ordered NiGe0.5Si0.5 (space group P21); PET-OMat-S (machine-learned potential) (remark: without LO-TO splitting); highest Γ-point phonon frequency: 356 cm^-1